Computed values

According to MS2, Zn4SeS3 (space group #215) (remark: doubtful: it includes the strain energy of another functional's geometry) has an E_mix (ref. ZnS and ZnSe, both F-43m) of 6.430 meV atom⁻¹. At the RPBE level, Zn4Se3S (space group #215) shows an E_mix (ref. ZnS and ZnSe, both F-43m) of 7.202 meV atom⁻¹.